Simulation summary

compound & case & method & remark & result \\
\hline
near-interface oxygen vacancy in a-ZrO$_2$/a-Al$_2$O$_3$ & interface 1, depth 0.1 Å into a-Al$_2$O$_3$, CN(Al) = 2, CN(Zr) = 1 & HISS & one site in one model; one charge is only metastable; the glass itself may hold the carrier; the same calculation in HSE06 missed its lab check & E(-1/-2) − E$_V$, with E$_V$ of amorphous ZrO$_2$ 5.95 eV \\
an O vacancy near the interface of amorphous ZrO2 on amorphous SiO2 & 1.2 Å into the amorphous ZrO2 from interface 1 & TASK & one site in one model; one charge is only metastable; the glass itself may hold the carrier; the defect moves or rebonds away from this site; a lower structure may be missing; the same calculation in HSE06 missed its lab check & E(+2/+1) − E$_V$, with E$_V$ of amorphous ZrO$_2$ 4.77 eV \\